Computed values

1. chalcopyrite SnMgP2: HSE06 with spin-orbit coupling where it matters, averaged at 300 K, over all directions avg. m_h* at the HSE06 level 0.61 m₀